| Compound | Case | Theory | Remark | Shortest Mn–C bond length (central atom to ligand) [Å] | Longest center-to-ligand Mn–C distance [Å] | Smallest C–Mn–C valence angle [degrees] | Widest angle at manganese between two Mn–C bonds [degrees] | C-Mn-Cp angle (min.) [degrees] | ∠(C–Mn–Cp)_max [degrees] |
|---|---|---|---|---|---|---|---|---|---|
| gaseous MnCp(CO)2(CNMe)⁻ | doublet, anion of: dicarbonyl(cyclopentadienyl)(methyl isocyanide)manganese | ωB97X-D3(BJ) | the ion is at best metastable | 1.756 | 2.235 | 90 | 93 | 122 | 126 |